CaTe (F-43m), at 1.5 GPa
functional: LDA
remark: doubtful: it includes the strain energy of another functional's geometry
ΔH relative to the NiAs structure type: 405.4 meV/atom